{"formula": "orthorhombic CaB₄", "sg": "Pnma, orthorhombic", "xc": "HSE06", "computed minimum vertical gap between the valence and conduction bands [eV]": 0.98}
{"formula": "monoclinic BiNaO₂", "sg": "Pm, monoclinic", "xc": "r2SCAN+rVV10", "computed minimum vertical gap between the valence and conduction bands [eV]": 0.38}